DFT results

Task: estimate the HSE06 result for a defect pair of lanthanum replacing hafnium and lanthanum replacing hafnium in monoclinic HfO₂ (space group P2₁/c, #14) (remark: the host may rearrange around La_Hf–La_Hf(0)).
Answer: metastable transition level above valence band (0/-1) 1.42 eV and metastable transition level below conduction band (0/-1) 4.27 eV